DFT results

1. W5MoN6 (P-62m): DFT (r2SCAN) formation energy per atom -0.21 eV/atom
2. SrSb2SnO6 (R3), +1.5% uniaxial strain along [0001]: DFT (r2SCAN) (remark: doubtful) V/N 18.3 Å³ per atom